Q: What does GGA-PBEsol give for AuNTi3 (space group Pm-3m, cubic) (remark: the magnetic order is undecided)?
A: The magnetic moment is 0.1 μ_B/atom.

Q: What does r²SCAN give for FeSi2Ta2 (space group Immm, orthorhombic)?
A: The magnetic moment is 0.3 μ_B/atom.

Q: What does r2SCAN+rVV10 give for Ca2CdSb2 (space group Pnma)?
A: The magnetic moment is 0.0 μ_B/atom.

Task: estimate the r²SCAN result for CdHfO3 (cadmium hafnate) (space group Pnma, orthorhombic).
Answer: magnetic moment 0.0 μ_B/atom

Q: What does r²SCAN give for ZrTa2B2C (space group Cmmm)?
A: The magnetic moment is 0.0 μ_B/atom.

Q: What does GGA-PBE give for BLiSi2 (space group C2221, orthorhombic)?
A: The magnetic moment is 0.0 μ_B/atom.

Q: What does HSE give for Cs2WO4 (space group R3m)?
A: The magnetic moment is 0.0 μ_B/atom.

Task: estimate the r²SCAN result for AgBiHf2O6 (space group Pmc21, orthorhombic).
Answer: magnetic moment 0.0 μ_B/atom

Task: estimate the r²SCAN result for FeZn (space group P4/mmm).
Answer: magnetic moment 1.3 μ_B/atom

Task: estimate the HSE result for La2LuScO6 (space group P21/c).
Answer: magnetic moment 0.0 μ_B/atom

Q: What does r2SCANh give for Ba2BiO3I (space group P3m1)?
A: The magnetic moment is 0.0 μ_B/atom.

Q: What does r²SCAN give for InMgSc (space group P3m1, trigonal)?
A: The magnetic moment is 0.0 μ_B/atom.

Task: estimate the r2SCAN+U result for Fe3Na5O8 (space group P43212, tetragonal).
Answer: magnetic moment 0.0 μ_B/atom

Task: estimate the r2SCAN+rVV10 result for kyawthuite (BiSbO4) (space group C2/c).
Answer: magnetic moment 0.0 μ_B/atom

Q: What does GGA-PBE give for La3Sn4 (space group Cmcm, orthorhombic)?
A: The magnetic moment is 0.0 μ_B/atom.

Task: estimate the PBE0 result for Ba4Bi3F17 (space group R-3, rhombohedral).
Answer: magnetic moment 0.0 μ_B/atom

Task: estimate the GGA-PBE result for KAgTe (space group P63/mmc).
Answer: magnetic moment 0.0 μ_B/atom

Q: What does r²SCAN give for CsSn2Te6Tl (space group P1, triclinic)?
A: The magnetic moment is 0.0 μ_B/atom.

Task: estimate the r2SCAN+rVV10 result for As4CdGa2Ge (space group I-42m, tetragonal).
Answer: magnetic moment 0.0 μ_B/atom

Task: estimate the r2SCAN+U result for CsLi2MnO4 (space group R3m, rhombohedral) (remark: the magnetic order is undecided).
Answer: magnetic moment 0.0 μ_B/atom

Task: estimate the r²SCAN result for F6HfLiRb (space group F-43m, cubic).
Answer: magnetic moment 0.0 μ_B/atom

Task: estimate the r2SCAN+rVV10 result for B6O9Te2Zr (space group P321, trigonal).
Answer: magnetic moment 0.0 μ_B/atom

Q: What does r²SCAN give for Ge2MnNiTh (space group P42/mmc, tetragonal)?
A: The magnetic moment is 0.7 μ_B/atom.

Task: estimate the r2SCAN+U result for Ba2BiMnO6 (space group Fm-3m, cubic).
Answer: magnetic moment 0.0 μ_B/atom